Computed values

Within r2SCAN meta-GGA, Mo5N3 in P6_3/mmc, No. 194 is found to have a formation energy per atom of -0.38 eV atom⁻¹.
Within HSEsol, Mg8AlTe6Se3 in P1, No. 1 is found to have a formation energy per atom of -1.02 eV atom⁻¹.
CsBa31Ti7PN32 in P1, No. 1 was studied in r2SCANh, where its formation energy per atom equals -0.98 eV atom⁻¹.
Within HSE06 hybrid DFT, CsRbSrSnO4 in I-4, No. 82 is found to have a formation energy per atom of -1.85 eV atom⁻¹.